Calculated properties

We ran r2SCAN on Ba2 Cs1 Np1 O5 [Immm] and found that its magnitude of the spin contribution to the neptunium magnetic moment in the presence of SOC is 1.71 μB.
When SrFeSbO5 [C2/c] is calculated with r2SCAN+U, the E(VB) − E(VB−1) in the spin channel of the valence-band maximum is 0.07 eV.
We ran r2SCAN+rVV10 on F1 O2 Rb5 [Cmcm] and found that its ΔE(VB1–VB2) is 0.00 eV.
We ran r2SCAN on La2 Pd3 Sb4 Ti1 [P-4m2] and found that its density of states at the Fermi level is 0.38 per eV per atom.